Calculated properties

## N_O near the a-HfO₂/a-InGa₃Zn₂O₈ interface, depth in a-InGa₃Zn₂O₈ = 0.6 Å, relative to interface 1
HISS results
remark: one site in one model; a metastable level in HSE06; the glass itself may hold the carrier; includes a wider rearrangement of the stack; the same calculation in HSE06 missed its lab check
transition level above valence band of amorphous InGa3Zn2O8 (+1/0): 3.47 eV

## N-decorated O vacancy near the interface of amorphous Al₂O₃ on amorphous InGa₃Zn₂O₈, depth in a-Al₂O₃ = 0.7 Å, relative to interface 1
DFT-HSE06 results
remark: one site in one model; includes a wider rearrangement of the stack; an unsure charge correction; this method missed its lab check
transition level above valence band of amorphous InGa3Zn2O8 (+4/+1): 1.46 eV